Simulation summary

## Rb2TiClBr5 (I4mm), on the lattice of Rb2ZrClBr5
vdW-DF results
computed band gap: 1.4 eV

## CO2 (P4_2/mnm, #136)
DFT (LDA) results
computed smallest direct gap: 7.045 eV

## InAl5As3P3 (P3m1, #156)
DFT-r2SCAN results
computed smallest direct gap: 1.745 eV

## WV2CN2 (I4/mmm, #139)
PET-OMat-S (machine-learned potential) results
bulk modulus: 300 GPa

## IrAuS4 (P2/m, #10)
DFT-HSE06 results
computed smallest direct gap: 1.594 eV
hole mass (harmonic mean over directions): 0.590 m_e

## LaFe7O12 (Im-3)
MACE-MPA-0 (machine-learned potential) results
bulk modulus: 161 GPa

## KHgCl3 (Pm-3m, #221)
DFT-HSE06 results
remark: doubtful
computed band gap: 0.7 eV

## ordered Mg0.4Zn0.6S0.4Te0.6 (R3m, #160), ε = -3% along [1-100], all other strain components zero
PET-MAD-S 1.6 (machine-learned potential) results
energy relative to the unstrained cell: 6.161 meV/atom
uniaxial stress, positive in tension: -2.557 GPa

## Nb3MoRu2 (P4/mmm, #123)
SevenNet-0 (machine-learned potential) results
shear modulus (Hill average): 26.28 GPa
Young's modulus (Hill average): 75.44 GPa
elastic constant C11: 217.7 GPa
elastic constant C12: 185.2 GPa
elastic constant C13: 185.9 GPa
elastic constant C33: 208.4 GPa

## K2CdZnF6 (Fm-3m), on the lattice of Rb2CdZnF6
DFT-PBEsol results
shear modulus (Hill average): 24.20 GPa
Young's modulus (Hill average): 64.35 GPa
elastic constant C11: 114.0 GPa
elastic constant C12: 37.36 GPa
elastic constant C44: 17.62 GPa

## V2SnO6 (P-31m), spins alternating (11-20) planes
LAK results
density of states within about 0.4 eV of the Fermi level: 0.343 states/eV per atom
largest spin moment on one atom: 0.752 μB

## Zr2Fe2RhPdAl2 (P-4m2, #115), constrained to the Ti2Fe2RhPdAl2 lattice
DFT-HSE06 results
density of states within about 0.2 eV of the Fermi level: 0.293 states/eV per atom

## NaBrF2 (R-3m, #166), (0001) plane strained biaxially by -3.6%
DFT-PBEsol results
computed band gap: 1.1 eV

## Cs4BiSbO5 (Cm, #8)
v2-sregTM results
median energy of the optical transitions: 6.983 eV

## Cr3NbV2N6 (P3m1)
DFT-PBEsol results
remark: doubtful
volume: 9 Å³ per atom

## Mo3VS8 (P-6m2), at 4.5 GPa
rev-vdW-DF2+SOC results
net magnetic moment: 0.0 μB per atom